Relaxed structures from a DFT study of the reaction Si-N + HCl → Si-Cl + H-N of one molecule with one Si-N bond in silicon-rich hydrogenated amorphous silicon nitride (SiN:H) with 13% H (modelled as Si52N56H16)

They can include metastable forms, forms that only their symmetry keeps from distorting, and reference structures, such as a clean host or a free molecule. Many lattices were held, and may come from another functional. Learned potentials proposed many of the starting structures, and made any amorphous part.

A cell of the film after the reaction (1 Cl, 17 H, 56 N and 52 Si atoms), relaxed in r2SCAN+rVV10:
126
Lattice="11.4863 -0.1544 0.0192 -0.1547 11.3908 0.1011 0.0189 0.1016 11.1727" pbc="T T T"
N 4.765 5.54 0.219
Si 7.391 6.883 0.159
Si 5.027 3.796 0.427
Si 2.086 3.217 0.549
H 7.686 5.538 0.683
N 8.93 10.425 0.75
Si 0.819 10.027 0.905
N 1.442 1.652 1.006
N -0.057 6.66 1.014
H 4.221 10.305 0.97
Si 4.734 7.11 1.055
Si 9.409 8.859 1.237
N 7.894 1.448 1.441
N 6.368 7.572 1.401
Si 10.407 5.2 1.687
N 11.065 8.979 1.676
Si 7.976 11.189 1.972
N 4.745 3.414 2.089
N 2.018 3.964 2.057
Si 4.865 10.756 2.22
Si 0.355 7.733 2.307
N 6.534 10.271 2.25
N 1.758 10.638 2.279
H 7.523 3.796 2.353
Si 1.777 0.92 2.61
H 8.217 5.392 2.562
Si 4.823 1.718 2.707
N 1.998 7.985 2.738
N 8.638 8.404 2.699
Si 6.928 8.627 2.678
Si 7.765 2.423 2.83
Si 3.494 4.456 2.827
N 9.153 5.691 2.823
Si 0.495 4.152 2.863
Si 3.395 6.869 2.857
H 8.751 11.184 3.224
N 3.242 1.404 3.51
Si 2.303 9.562 3.507
N 4.048 9.841 3.548
N 6.319 1.863 3.607
Si 9.327 7.161 3.718
N 9.158 2.314 3.842
N 11.046 7.184 3.769
N 0.52 1.006 3.886
Si 10.924 2.275 4.019
N 1.103 4.919 4.317
N 6.41 8.403 4.302
N 4.042 7.215 4.415
H 8.941 2.838 4.697
Si 4.788 8.772 4.673
H 6.672 5.846 4.763
Si 2.605 4.062 4.881
Si 0.397 6.375 4.883
N 1.416 9.863 5.065
Si 3.152 1.848 5.22
Si 0.885 0.038 5.328
Si 6.356 2.125 5.275
N 8.702 7.355 5.333
Si 7.002 7.157 5.386
H 6.899 3.477 5.584
N 1.637 7.223 5.648
N 10.938 2.794 5.698
Si 3.282 6.654 5.843
H 7.282 1.12 5.851
N 4.768 1.844 5.856
N 10.689 5.85 6.083
N 3.164 4.972 6.197
N 2.147 0.861 6.279
N 10.971 -0.089 6.427
Si 1.148 8.659 6.381
N 4.598 9.119 6.36
Si 11.217 4.3 6.632
Si 9.832 7.26 6.662
H 4.942 10.017 6.7
Si 10.741 1.565 6.875
N 10.936 8.586 6.869
N 6.404 7.143 7.042
Si 4.717 7.636 7.29
Si 1.889 5.036 7.388
Si 5.014 1.448 7.52
H 5.265 0.014 7.622
H 8.392 4.321 7.747
H 7.573 11.322 7.693
H 10.355 4.149 7.806
Si 10.912 10.058 7.863
Si 2.011 1.38 7.962
N 9.467 1.872 8.009
N 0.478 2.102 8.036
N 1.884 8.549 7.975
N 6.474 2.19 8.117
N 7.594 4.744 8.216
N 9.012 7.225 8.21
Si 7.897 1.193 8.325
N 3.596 2.031 8.276
Si 7.451 6.476 8.287
Si 2.314 6.967 8.559
N 2.133 4.144 8.844
N 4.954 4.491 8.907
N 4.055 7.124 8.853
Si 6.46 3.698 8.965
Si 1.627 9.852 9.135
Si 10.736 2.235 9.216
Si 3.611 3.454 9.221
N 9.692 9.921 9.19
N 1.891 0.409 9.545
Cl 3.852 10.076 9.453
Si 9.686 8.133 9.584
Si 5.036 6.052 9.733
N 6.636 6.747 9.776
H 2.844 0.45 9.935
N 1.271 6.392 9.882
N 8.06 0.91 10.014
N 10.977 3.735 9.997
Si 1.075 4.643 10.11
H 8.978 5.246 10.21
N 10.725 0.959 10.367
Si 9.259 11.196 10.386
Si 0.273 7.571 10.614
N 6.5 3.299 10.728
N 1.211 9.096 10.696
N 3.636 3.144 10.908
Si 0.769 0.708 10.972
Si 9.57 4.133 10.98
Si 7.897 2.304 11.087
N 8.818 7.95 11.088
H 4.169 8.089 11.192

A cell of the film with the gas or its products, at a minimum along the reaction's path (1 Cl, 17 H, 56 N and 52 Si atoms), relaxed in r2SCAN+rVV10:
126
Lattice="11.4863 -0.1544 0.0192 -0.1547 11.3908 0.1011 0.0189 0.1016 11.1727" pbc="T T T"
H 4.058 8.003 0.117
N 4.737 5.562 0.222
Si 7.368 6.875 0.171
Si 5.008 3.81 0.433
Si 2.077 3.211 0.545
H 7.661 5.534 0.705
N 8.914 10.436 0.754
N 1.486 1.617 0.934
Si 0.821 10.024 0.891
N -0.082 6.662 1.02
H 4.181 10.343 0.975
Si 4.71 7.102 1.097
Si 9.39 8.87 1.24
N 6.342 7.572 1.408
N 7.87 1.464 1.46
Si 10.395 5.197 1.698
N 11.052 8.989 1.668
Si 7.955 11.2 1.974
N 4.735 3.421 2.095
N 2.002 3.923 2.076
Si 4.846 10.77 2.223
Si 0.333 7.741 2.309
N 6.513 10.276 2.254
N 1.741 10.631 2.276
H 7.504 3.801 2.391
Si 1.769 0.923 2.577
H 8.206 5.381 2.572
Si 4.809 1.724 2.721
N 1.979 7.982 2.743
N 8.62 8.408 2.702
Si 6.91 8.633 2.679
Si 3.473 4.439 2.846
N 9.14 5.691 2.828
Si 7.747 2.426 2.861
Si 0.485 4.154 2.88
Si 3.365 6.857 2.888
H 8.725 11.19 3.229
N 3.226 1.407 3.514
Si 2.284 9.564 3.504
N 4.03 9.843 3.549
N 6.296 1.869 3.635
Si 9.309 7.16 3.717
N 11.03 7.19 3.774
N 0.505 1.012 3.87
N 9.143 2.314 3.872
Si 10.912 2.28 4.035
N 1.109 4.934 4.324
N 6.389 8.395 4.3
N 4.007 7.233 4.444
H 8.925 2.826 4.733
Si 4.774 8.781 4.675
H 6.631 5.832 4.754
Si 2.601 4.062 4.912
Si 0.382 6.381 4.891
N 1.385 9.864 5.052
Si 3.135 1.828 5.236
Si 0.866 0.044 5.315
Si 6.332 2.097 5.311
N 8.673 7.336 5.329
Si 6.975 7.139 5.378
H 6.859 3.453 5.632
N 10.956 2.795 5.716
N 1.606 7.238 5.687
H 7.279 1.099 5.863
N 4.75 1.78 5.888
Si 3.255 6.676 5.874
N 10.665 5.833 6.073
N 3.15 4.996 6.219
N 2.124 0.84 6.274
N 10.953 -0.086 6.436
Si 1.12 8.693 6.38
N 4.628 9.141 6.371
Si 11.22 4.305 6.653
Si 9.803 7.23 6.653
H 5.072 10.004 6.687
N 10.894 8.565 6.84
Si 10.766 1.576 6.906
N 6.391 7.12 7.042
Si 4.729 7.656 7.288
Si 1.883 5.095 7.417
Si 4.955 1.425 7.571
H 8.375 4.287 7.748
H 7.572 11.341 7.71
H 10.357 4.158 7.826
Si 10.759 10.028 7.822
H 4.915 11.368 7.861
Si 2.009 1.28 7.995
N 9.479 1.882 8.024
N 1.909 8.695 7.99
N 0.511 2.12 8.062
N 6.438 2.167 8.138
N 7.577 4.717 8.21
N 8.991 7.205 8.207
Si 7.9 1.212 8.339
N 3.544 2.056 8.286
Si 7.438 6.447 8.288
Si 2.311 7.07 8.583
N 2.123 4.209 8.861
N 4.928 4.518 8.896
N 4.076 7.252 8.908
Si 6.427 3.694 8.967
Si 1.24 9.893 9.092
Si 10.758 2.225 9.242
Si 3.578 3.473 9.219
N 9.572 9.918 9.171
N 1.874 0.154 9.368
Si 9.626 8.134 9.588
Si 5.022 6.063 9.736
H 4.964 8.977 9.74
N 6.633 6.712 9.782
N 1.235 6.428 9.865
Cl 5.85 9.927 9.854
N 8.083 0.951 10.03
N 10.968 3.739 10.014
Si 1.06 4.671 10.123
H 8.968 5.256 10.227
N 10.781 0.924 10.36
Si 9.266 11.216 10.396
Si 0.219 7.569 10.619
N 6.479 3.314 10.731
N 1.166 9.076 10.669
Si 0.903 0.637 10.837
N 3.626 3.178 10.905
Si 9.561 4.138 10.993
Si 7.886 2.33 11.107
N 8.788 7.948 11.104

A cell of the film after the reaction (1 Cl, 17 H, 56 N and 52 Si atoms), relaxed in r2SCAN+rVV10:
126
Lattice="11.4863 -0.1544 0.0192 -0.1547 11.3908 0.1011 0.0189 0.1016 11.1727" pbc="T T T"
Si 7.378 6.867 0.176
H 4.073 8.02 0.227
N 4.763 5.543 0.284
Si 5.019 3.788 0.465
Si 2.074 3.226 0.564
H 7.684 5.532 0.716
N 8.94 10.44 0.756
N 1.483 1.629 0.944
Si 0.833 10.03 0.89
H 4.254 10.38 0.876
N -0.078 6.667 1.032
Si 4.74 7.079 1.169
Si 9.409 8.871 1.243
N 6.369 7.568 1.417
N 7.882 1.466 1.46
Si 10.412 5.195 1.714
N 11.072 8.986 1.67
Si 7.976 11.202 1.971
N 4.751 3.401 2.121
N 2.024 3.932 2.097
N 6.538 10.273 2.23
Si 4.871 10.768 2.167
Si 0.352 7.739 2.323
N 1.754 10.638 2.271
H 7.503 3.797 2.41
Si 1.779 0.928 2.583
H 8.225 5.376 2.598
Si 4.82 1.705 2.736
N 8.651 8.409 2.707
Si 6.943 8.636 2.674
N 9.161 5.69 2.845
N 2.001 7.97 2.762
Si 7.757 2.419 2.867
Si 0.513 4.174 2.911
Si 3.499 4.431 2.87
Si 3.388 6.842 2.961
H 8.738 11.194 3.231
N 3.234 1.408 3.529
Si 2.304 9.566 3.491
N 4.051 9.822 3.462
N 6.314 1.841 3.641
Si 9.331 7.161 3.733
N 11.054 7.197 3.795
N 0.514 1.021 3.871
N 9.16 2.319 3.869
Si 10.928 2.291 4.04
N 1.149 4.958 4.348
N 6.415 8.391 4.279
N 4.039 7.241 4.506
Si 4.798 8.799 4.618
H 8.942 2.846 4.723
H 6.642 5.831 4.763
Si 2.651 4.112 4.95
Si 0.429 6.409 4.918
N 1.406 9.881 5.047
Si 3.142 1.859 5.245
Si 0.882 0.058 5.316
Si 6.346 2.107 5.312
N 8.681 7.33 5.339
Si 6.972 7.144 5.382
H 6.882 3.466 5.606
N 10.963 2.804 5.72
N 1.651 7.263 5.72
H 7.283 1.113 5.882
N 4.759 1.822 5.89
Si 3.338 6.766 6.007
N 10.704 5.853 6.094
N 4.616 9.288 6.241
N 2.134 0.859 6.278
N 3.207 5.05 6.258
N 10.967 -0.076 6.437
Si 1.139 8.718 6.382
H 4.925 10.227 6.486
Si 11.237 4.31 6.652
Si 9.813 7.239 6.662
N 10.909 8.576 6.847
Si 10.771 1.584 6.908
N 6.386 7.169 7.036
Si 1.904 5.071 7.412
Si 4.852 8.014 7.423
Si 4.957 1.459 7.571
H 8.341 4.308 7.699
H 7.569 11.35 7.704
H 5.059 0.019 7.76
H 10.385 4.164 7.833
Si 10.766 10.039 7.824
Si 2.013 1.29 8
N 9.481 1.884 8.026
N 1.925 8.706 8.008
N 0.514 2.128 8.067
N 6.446 2.188 8.14
N 7.565 4.742 8.194
N 8.99 7.218 8.215
Si 7.899 1.214 8.339
N 3.541 2.079 8.29
Si 7.422 6.475 8.275
Si 2.216 7.043 8.565
N 2.124 4.226 8.886
N 4.921 4.52 8.907
Cl 5.637 9.437 8.94
Si 6.435 3.707 8.967
N 3.962 7.196 9.074
Si 1.244 9.905 9.104
Si 10.757 2.223 9.243
Si 3.571 3.476 9.242
N 9.573 9.93 9.167
N 1.881 0.165 9.376
Si 9.616 8.153 9.589
H 4.013 7.98 9.749
Si 5.039 5.997 9.797
N 1.143 6.424 9.838
N 6.626 6.673 9.795
N 8.082 0.951 10.032
N 10.961 3.728 10.024
Si 1.035 4.675 10.132
H 8.979 5.259 10.235
N 10.783 0.925 10.361
Si 9.268 11.22 10.394
Si 0.191 7.586 10.632
N 6.48 3.315 10.735
N 1.181 9.073 10.674
Si 0.904 0.647 10.844
N 3.626 3.186 10.926
Si 9.562 4.138 11.006
Si 7.89 2.33 11.108
N 8.78 7.961 11.103

A cell of the film with the gas or its products, at a minimum along the reaction's path (1 Cl, 17 H, 56 N and 52 Si atoms), relaxed in r2SCAN+rVV10:
126
Lattice="10.9977 -0.0205 -0.093 -0.0211 11.4647 -0.0557 -0.0921 -0.0551 11.6884" pbc="T T T"
N 7.21 10.776 -0.052
Si 2.01 4.709 0.074
N 2.98 8.431 0.238
N 1.226 1.103 0.303
Si 5.16 3.742 0.301
Si 8.841 11.146 0.347
Si 5.837 11.393 0.8
N 8.844 1.37 0.901
Si 7.422 5.653 0.874
Si 8.798 8.197 0.931
Si 4.558 8.57 0.932
Si 7.773 2.766 0.967
N 8.65 4.295 1.044
H 4.428 2.715 1.083
Si 1.536 8.296 1.202
N 0.941 9.937 1.194
N 5.755 5.129 1.272
N 3.017 4.79 1.613
N 9.275 9.807 1.553
N 4.883 10.157 1.599
Si 1.083 1.542 1.96
N 7.987 6.972 1.954
N 0.752 3.296 2.081
Si 10.14 4.118 2.119
Si 4.434 5.76 2.176
N 4.318 7.506 2.311
Si 10.753 10.246 2.327
N 10.848 0.501 2.536
N 6.876 2.62 2.508
Si 9.4 1.335 2.55
N 10.264 5.683 2.837
N 1.6 7.739 2.825
Si 6.606 0.941 2.85
Si 2.184 3.927 2.909
Si 4.255 10.915 3.052
N 9.485 2.937 3.171
N 8.209 0.473 3.381
Si 8.665 6.252 3.386
Si 2.707 1.128 3.572
Si 3.165 8.088 3.551
Si 0.682 6.46 3.655
H -0.038 9.597 3.711
Si 7.903 3.292 3.764
N 7.543 4.963 3.886
N 4.587 5.418 3.854
N 3.055 2.8 4.021
N 1.773 5.182 3.955
N 3.534 9.671 4.005
N 5.502 0.33 4.066
H 6.668 8.305 4.479
Si 6.02 5.124 4.762
Si 3.164 5.662 4.808
N 8.947 7.198 4.835
Si 8.435 0.77 5.045
N 2.284 0.328 5.108
N 2.966 7.305 5.09
N 7.9 2.417 5.263
H 9.846 0.619 5.418
N 5.523 3.622 5.495
Si 10.51 6.62 5.525
Si 3.074 10.331 5.546
Si 3.809 3.21 5.596
Si 7.403 7.607 5.562
H 9.5 9.623 5.738
N 7.423 11.027 5.688
Si 5.827 0.084 5.782
H 10.188 5.209 5.88
N 6.452 6.248 6.029
H -0.047 10.668 6.003
H 0.665 2.147 6.124
N 3.24 4.74 6.187
Si 6.73 2.86 6.429
N 4.538 10.616 6.435
Si 1.808 1.289 6.49
Si 2.222 7.667 6.598
N 2.062 9.364 6.59
Si 8.421 10.056 6.616
N 6.063 1.398 6.914
N 3.244 2.176 6.888
N 0.565 7.14 6.971
N 7.614 8.577 6.961
Si 0.648 10.24 7.201
H 0.568 5.271 7.647
Si 3.941 5.324 7.64
Si 6.259 5.558 7.639
N 7.107 4.01 7.678
N 1.428 0.216 7.813
N 3.247 6.926 7.785
N 8.87 11.056 7.969
H 8.025 3.992 8.123
H 8.225 0.343 8.19
Si 4.579 10.503 8.212
N 10.678 9.323 8.282
Cl 0.221 4.287 8.44
Si 6.906 8.342 8.48
Si 5.612 1.128 8.561
Si 3.661 2.453 8.587
Si -0.008 7.654 8.572
N 5.234 8.912 8.648
H 9.736 6.886 8.699
N 3.556 4.135 8.847
N 6.821 6.668 8.917
Si 3.99 7.755 9.101
Si 2.504 -0.046 9.158
Si 9.404 10.075 9.268
H 6.801 1.271 9.442
N 7.958 9.083 9.632
N 2.661 1.615 9.731
N 0.997 7.518 9.984
H 0.143 2.423 10.096
N 4.497 6.362 10.114
N 1.766 10.344 10.249
Si 2.31 8.674 10.317
Si 3.741 4.837 10.409
H 6.759 2.877 10.461
Si 6.141 6.6 10.61
H 9.206 6.993 10.706
Si 1.444 2.318 10.813
N 9.956 10.789 10.767
Si 7.215 9.066 11.216
N 6.511 2.889 11.444
N 5.755 8.178 11.446
Si 0.427 6.753 11.492
Si 0.662 10.892 11.458
H 4.898 0.574 11.561
N 9.742 7.136 11.568

A cell of the film with the gas or its products, at a minimum along the reaction's path (1 Cl, 17 H, 56 N and 52 Si atoms), relaxed in r2SCAN+rVV10:
126
Lattice="10.9977 -0.0205 -0.093 -0.0211 11.4647 -0.0557 -0.0921 -0.0551 11.6884" pbc="T T T"
N 9.879 7.205 -0.073
N 7.226 10.767 -0.059
Si 2.031 4.712 0.107
N 1.163 1.15 0.26
Si 5.171 3.729 0.304
N 3.018 8.473 0.281
Si 8.852 11.145 0.346
Si 5.861 11.388 0.803
N 8.854 1.364 0.912
Si 7.436 5.648 0.891
Si 7.786 2.764 0.978
Si 8.817 8.197 0.959
Si 4.597 8.57 0.959
H 4.439 2.702 1.086
N 8.662 4.295 1.061
Si 1.571 8.335 1.241
N 0.953 9.97 1.192
N 5.767 5.117 1.271
N 3.045 4.781 1.62
N 9.291 9.819 1.559
N 4.918 10.157 1.615
Si 1.082 1.568 1.936
N 7.992 6.97 1.973
N 0.758 3.319 2.085
Si 10.152 4.135 2.146
Si 4.456 5.752 2.184
N 4.354 7.499 2.328
Si 10.768 10.266 2.332
N 10.865 0.52 2.541
N 6.889 2.607 2.516
Si 9.41 1.34 2.566
N 10.288 5.708 2.829
Si 6.621 0.931 2.856
Si 2.18 3.958 2.92
N 1.631 7.79 2.856
Si 4.264 10.926 3.049
N 9.494 2.94 3.192
N 8.223 0.471 3.399
Si 8.678 6.22 3.392
Si 2.703 1.139 3.557
Si 3.2 8.096 3.554
Si 0.678 6.531 3.721
H -0.027 9.615 3.715
Si 7.907 3.274 3.784
N 7.534 4.938 3.878
N 1.815 5.251 3.928
N 4.611 5.4 3.856
N 3.021 2.812 4.03
N 3.541 9.687 3.995
N 5.51 0.32 4.066
H 6.733 8.187 4.5
Si 6.025 5.082 4.772
Si 3.197 5.674 4.802
N 8.964 7.047 4.894
N 2.27 0.334 5.1
Si 8.42 0.755 5.067
N 3.062 7.32 5.106
N 7.875 2.401 5.289
H 10.801 4.924 5.295
H 9.827 0.612 5.456
N 5.494 3.582 5.482
Si 3.049 10.327 5.528
Si 3.782 3.215 5.598
Si 10.446 6.338 5.608
Si 7.435 7.492 5.61
H 9.5 9.558 5.715
N 7.414 10.981 5.681
Si 5.814 0.031 5.776
H 10.916 10.681 5.931
N 6.444 6.164 6.072
H 0.647 2.146 6.164
N 3.227 4.757 6.193
Si 6.669 2.811 6.442
N 4.508 10.574 6.435
Si 1.804 1.287 6.491
N 2.001 9.332 6.54
Si 2.321 7.673 6.6
Si 8.416 9.995 6.591
N 6.032 1.335 6.903
N 3.23 2.183 6.892
N 7.625 8.52 6.971
N 0.691 6.956 7.105
Si 0.639 10.246 7.194
Cl 9.388 5.255 7.298
H 0.928 5.996 7.413
Si 3.94 5.317 7.656
Si 6.239 5.5 7.685
N 1.45 0.197 7.809
N 6.9 3.867 7.803
N 3.303 6.943 7.808
N 8.88 10.999 7.942
H 8.238 0.292 8.157
Si 4.582 10.486 8.218
H 7.796 3.805 8.285
N 10.712 9.298 8.271
Si 6.922 8.304 8.493
Si 5.598 1.118 8.557
Si 3.655 2.461 8.589
Si 0.044 7.675 8.705
N 5.264 8.91 8.667
N 3.469 4.146 8.858
N 6.8 6.638 8.944
H 9.799 6.971 8.925
Si 4.032 7.756 9.142
Si 2.496 11.414 9.107
Si 9.406 10.045 9.26
H 6.793 1.246 9.434
N 7.978 9.05 9.64
N 2.67 1.609 9.733
H 0.232 2.627 9.962
N 1.077 7.532 10.062
N 4.5 6.353 10.154
N 1.781 10.353 10.26
Si 3.735 4.832 10.425
Si 2.371 8.702 10.363
H 6.763 2.848 10.466
Si 6.151 6.583 10.639
Si 1.455 2.361 10.785
H 9.247 6.963 10.766
N 9.958 10.779 10.75
Si 7.239 9.052 11.226
Si 0.658 10.909 11.447
N 6.526 2.881 11.451
N 5.776 8.169 11.46
H 4.914 0.564 11.567
Si 0.471 6.764 11.567

A cell of the film after the reaction (1 Cl, 17 H, 56 N and 52 Si atoms), relaxed in r2SCAN+rVV10:
126
Lattice="10.9977 -0.0205 -0.093 -0.0211 11.4647 -0.0557 -0.0921 -0.0551 11.6884" pbc="T T T"
N 9.881 7.163 -0.102
N 7.222 10.729 -0.081
Si 2.017 4.675 0.139
N 1.171 1.105 0.288
Si 5.147 3.677 0.307
N 3.019 8.411 0.314
Si 8.852 11.093 0.333
Si 7.395 5.579 0.834
Si 5.86 11.334 0.803
N 8.842 1.313 0.898
Si 8.806 8.151 0.915
Si 7.77 2.708 0.961
N 8.639 4.244 1.034
Si 4.605 8.518 0.977
H 4.404 2.664 1.097
N 0.956 9.917 1.222
N 5.732 5.069 1.268
Si 1.565 8.278 1.272
N 9.28 9.763 1.551
N 4.92 10.109 1.63
N 2.987 4.764 1.675
N 7.937 6.91 1.866
Si 1.068 1.529 1.961
N 0.73 3.284 2.107
Si 10.117 4.094 2.139
Si 4.426 5.707 2.195
Si 10.747 10.218 2.338
N 4.351 7.455 2.35
N 10.845 0.474 2.544
N 6.866 2.557 2.494
Si 9.389 1.293 2.553
Si 6.61 0.884 2.854
N 10.218 5.665 2.856
N 1.611 7.717 2.894
Si 2.129 3.93 2.974
Si 4.254 10.887 3.061
N 9.458 2.898 3.17
Si 8.563 6.201 3.308
N 8.211 0.422 3.394
Si 2.687 1.107 3.588
Si 3.196 8.05 3.584
H 10.944 9.553 3.634
Si 0.608 6.471 3.718
Si 7.872 3.247 3.752
N 7.477 4.906 3.844
N 4.547 5.34 3.863
N 1.707 5.189 4.036
N 3.537 9.647 4.016
N 5.495 0.302 4.073
N 2.995 2.783 4.069
N 8.716 7.25 4.631
H 6.379 8.355 4.554
Si 5.986 5.069 4.761
Si 3.148 5.631 4.839
N 2.271 0.294 5.129
Si 8.424 0.745 5.055
N 3.059 7.277 5.12
N 7.869 2.382 5.252
H 9.833 0.607 5.447
N 5.493 3.577 5.506
Si 10.253 6.969 5.486
Si 7.25 7.62 5.501
Si 3.778 3.186 5.632
H 9.442 9.688 5.639
Si 3.073 10.298 5.557
N 7.397 11.035 5.724
Si 5.802 0.069 5.795
N 6.417 6.199 6.02
H -0.053 10.557 6.049
H 0.639 2.091 6.199
N 3.242 4.729 6.235
Cl 9.912 5.022 6.276
H 10.133 8.125 6.347
Si 6.711 2.825 6.426
Si 1.799 1.237 6.526
N 4.529 10.585 6.459
N 2.083 9.294 6.6
Si 8.402 10.027 6.591
Si 2.441 7.638 6.67
N 6.023 1.383 6.919
N 3.219 2.149 6.923
N 7.591 8.545 6.92
N 0.958 6.898 7.226
Si 0.679 10.153 7.233
H 1.123 5.896 7.374
Si 6.302 5.498 7.637
N 7.13 3.949 7.682
Si 4.017 5.274 7.676
N 1.444 0.142 7.84
N 3.541 6.944 7.786
H 8.09 3.95 8.026
N 8.939 10.95 7.966
H 8.344 0.271 8.226
Si 4.604 10.496 8.243
N 10.767 9.19 8.318
Si 6.941 8.309 8.466
Si 5.614 1.131 8.573
Si 3.648 2.441 8.616
Si 0.165 7.541 8.669
N 5.307 8.944 8.721
H 9.946 6.702 8.762
N 3.476 4.129 8.879
N 6.822 6.636 8.904
Si 2.504 11.378 9.134
Si 4.101 7.747 9.178
Si 9.465 9.962 9.266
H 6.825 1.267 9.424
N 8.016 8.999 9.624
N 2.666 1.579 9.754
H 0.226 2.584 9.997
N 1.105 7.466 10.104
N 4.527 6.309 10.17
N 1.812 10.307 10.295
Si 3.728 4.809 10.449
Si 2.386 8.645 10.39
H 6.745 2.836 10.459
Si 6.173 6.54 10.613
H 9.27 6.934 10.721
Si 1.454 2.32 10.815
N 9.982 10.725 10.76
Si 7.238 9.018 11.194
N 6.501 2.838 11.443
N 5.784 8.124 11.459
Si 0.674 10.859 11.473
H 4.904 0.51 11.574
Si 0.473 6.715 11.584

A cell of the film with the gas or its products, at a minimum along the reaction's path (1 Cl, 17 H, 56 N and 52 Si atoms), relaxed in r2SCAN+rVV10:
126
Lattice="11.4863 -0.1544 0.0192 -0.1547 11.3908 0.1011 0.0189 0.1016 11.1727" pbc="T T T"
H 4.052 7.994 0.108
Si 7.391 6.873 0.194
N 4.769 5.561 0.257
Si 5.039 3.81 0.47
Si 2.107 3.206 0.582
H 7.663 5.553 0.782
N 8.931 10.431 0.787
Si 0.849 10.021 0.928
N 1.521 1.611 0.972
H 4.216 10.338 1.023
N -0.063 6.667 1.059
Si 4.708 7.114 1.103
Si 9.415 8.865 1.27
N 6.341 7.654 1.37
N 7.907 1.469 1.506
Si 10.428 5.194 1.738
N 11.073 8.994 1.709
Si 7.99 11.205 2.014
N 4.765 3.423 2.133
N 2.031 3.918 2.112
Si 0.356 7.744 2.347
N 6.542 10.288 2.295
N 1.77 10.628 2.315
Si 4.87 10.779 2.274
H 7.527 3.802 2.436
Si 1.799 0.92 2.615
H 8.243 5.341 2.634
N 8.637 8.39 2.725
Si 6.932 8.64 2.706
Si 4.836 1.731 2.764
N 2.003 7.981 2.779
Si 7.775 2.428 2.908
Si 0.516 4.151 2.917
Si 3.5 4.441 2.881
N 9.173 5.676 2.873
Si 3.392 6.856 2.918
H 8.764 11.179 3.267
Si 2.31 9.56 3.544
N 3.255 1.406 3.556
N 4.057 9.843 3.59
N 6.323 1.871 3.68
Si 9.332 7.152 3.752
N 11.053 7.19 3.81
N 0.534 1.009 3.907
N 9.171 2.312 3.917
Si 10.942 2.277 4.073
N 6.412 8.383 4.322
N 1.138 4.93 4.36
N 4.032 7.229 4.474
Si 4.799 8.775 4.712
H 8.954 2.811 4.787
H 6.659 5.821 4.786
Si 0.408 6.378 4.924
Si 2.635 4.06 4.951
N 1.413 9.861 5.09
Si 3.168 1.822 5.281
Si 0.895 0.04 5.353
Si 6.364 2.081 5.358
Si 6.996 7.131 5.41
N 8.694 7.334 5.362
H 6.886 3.437 5.688
N 1.632 7.236 5.716
N 10.988 2.791 5.753
H 7.316 1.084 5.903
N 4.785 1.75 5.936
Si 3.282 6.678 5.909
N 10.69 5.83 6.106
N 2.152 0.835 6.313
N 3.179 4.997 6.257
Si 1.145 8.687 6.418
N 4.662 9.14 6.406
N 10.982 -0.089 6.472
Si 11.246 4.302 6.687
Si 9.827 7.227 6.685
H 5.109 10.005 6.711
Si 10.799 1.572 6.943
N 10.917 8.562 6.874
N 6.411 7.113 7.073
Si 4.747 7.658 7.339
Si 1.906 5.09 7.45
Si 4.989 1.417 7.623
H 8.4 4.28 7.777
H 7.602 11.333 7.771
H 10.384 4.154 7.86
Si 10.789 10.026 7.858
H 4.951 11.357 7.929
Si 2.038 1.272 8.035
N 1.931 8.682 8.027
N 9.512 1.877 8.058
N 0.542 2.114 8.101
N 6.471 2.16 8.183
N 7.609 4.712 8.25
N 9.014 7.203 8.237
N 3.575 2.047 8.327
Si 7.462 6.442 8.316
Si 7.936 1.212 8.388
Si 2.332 7.054 8.619
N 2.153 4.204 8.896
N 4.962 4.503 8.937
N 4.082 7.199 8.924
Si 6.46 3.688 9.011
Si 1.272 9.884 9.129
N 9.602 9.919 9.207
Si 10.788 2.22 9.28
Si 3.608 3.468 9.256
N 1.907 0.145 9.405
Si 9.653 8.132 9.616
Si 5.043 6.057 9.765
N 6.659 6.705 9.811
N 1.262 6.419 9.909
Cl 5.806 9.979 9.851
N 10.991 3.738 10.048
N 8.138 0.977 10.077
Si 1.088 4.663 10.158
H 8.987 5.262 10.287
N 10.819 0.919 10.399
Si 9.298 11.219 10.434
Si 0.245 7.562 10.654
N 1.186 9.071 10.707
N 6.514 3.315 10.776
Si 0.94 0.631 10.874
N 3.657 3.177 10.944
H 6.047 9.331 10.945
Si 9.593 4.138 11.037
N 8.811 7.947 11.129
Si 7.925 2.34 11.155
